First-principles data

With GGA-PBEsol, we obtain for BaSrHfZrO6 [P4/nmm] a formation energy of -3.43 eV per atom.
Calculations on the cobalt nickel silicide CoNi₂Si₆ [#164] with GGA-PBEsol yield a formation energy of -0.53 eV per atom.
With SevenNet-0 (machine-learned potential), we obtain for Ag₂CuSn intermetallic [#11] a formation energy of 0.01 eV per atom.
Calculations on CoNiGeSi [#26] with GGA-PBEsol yield a formation energy of -0.47 eV per atom.